Computed values

With r²SCAN with HSE06 band edges, we obtain for a Cr<sub>Al</sub> center in luzonite-type Ga<sub>0.75</sub>Al<sub>0.25</sub>As (an ordered alloy) (remark: this method missed its lab check on levels) a ZPL energy for hole capture by the -1 charge state of 0.96 eV, a lattice relaxation energy for hole capture by the -1 charge state of 0.14 eV, a mean phonon energy E<sub>ph</sub> for capture of a hole by the -1 charge state of 21 meV, a lower-bound estimate of the Huang–Rhys parameter S for hole trapping in charge state -1 of 6.7, a classical hole capture barrier (q = -1) of 1.21 eV and a full width at half maximum of the emission band at 300 K for hole capture at charge -1 of 0.21 eV.
With r²SCAN+rVV10 with HSE06 band edges, we obtain for a Pt<sub>i</sub> center in ordered Mg<sub>0.5</sub>Zn<sub>0.5</sub>Se in No. 115 (an ordered alloy) (remark: a lower state may be missing; a charge may not be stable) a zero-phonon line for electron capture in charge state +1 of 2.28 eV, a relaxation energy for electron capture in charge state +1 of 0.74 eV and an emission FWHM at 300 K for electron capture in charge state +1 of 0.47 eV.